Cu2Ag3Au4 [C2/m] by r2SCAN => R(450 nm) 51 %, R(550 nm) 68 %, R(633 nm) 85 %, R(650 nm) 88 %
YAu3 [Fm-3m] by r2SCAN => R(450 nm) 47 %, R(550 nm) 78 %, R(633 nm) 85 %, R(650 nm) 85 %
BaCa4Pd5 [P4/mmm] by r2SCAN => R(450 nm) 46 %, R(550 nm) 64 %, R(633 nm) 68 %, R(650 nm) 69 %
Hf3TaRu2 [P4/mmm] by r2SCAN => R(450 nm) 46 %, R(550 nm) 54 %, R(633 nm) 58 %, R(650 nm) 58 %
SrAg3Au [I4mm] by r2SCAN => R(450 nm) 61 %, R(550 nm) 71 %, R(633 nm) 66 %, R(650 nm) 64 %
Pd6CuAl2 [P42/mnm] by r2SCAN => R(450 nm) 56 %, R(550 nm) 60 %, R(633 nm) 61 %, R(650 nm) 61 %
VMoGaC [P-6m2] by r2SCAN => R(450 nm) 52 %, R(550 nm) 47 %, R(633 nm) 43 %, R(650 nm) 42 %
FeInO [P4/mmm] by r²SCAN+rVV10 => R(450 nm) 59 %, R(550 nm) 69 %, R(633 nm) 70 %, R(650 nm) 71 %
CuZn15 [P-6m2] by r2SCAN => R(450 nm) 82 %, R(550 nm) 77 %, R(633 nm) 75 %, R(650 nm) 74 %
CaRhIn2 [Cmcm] by r2SCAN => R(450 nm) 45 %, R(550 nm) 48 %, R(633 nm) 56 %, R(650 nm) 57 %
Ti3TaCo2 [P4/mmm] by r2SCAN => R(450 nm) 53 %, R(550 nm) 51 %, R(633 nm) 53 %, R(650 nm) 54 %
Sc6Sn2O [P-3m1] by r2SCAN => R(450 nm) 39 %, R(550 nm) 44 %, R(633 nm) 46 %, R(650 nm) 45 %
Y3Ni7Al2 [R-3m] by r2SCAN => R(450 nm) 50 %, R(550 nm) 56 %, R(633 nm) 65 %, R(650 nm) 65 %
Pd7O8 [Pm-3] by r2SCAN => R(450 nm) 39 %, R(550 nm) 48 %, R(633 nm) 46 %, R(650 nm) 46 %
Nb3VW4 [P4/mmm] by r2SCAN => R(450 nm) 55 %, R(550 nm) 56 %, R(633 nm) 58 %, R(650 nm) 60 %
MgPd5As [P4/mmm] by r2SCAN => R(450 nm) 57 %, R(550 nm) 60 %, R(633 nm) 63 %, R(650 nm) 63 %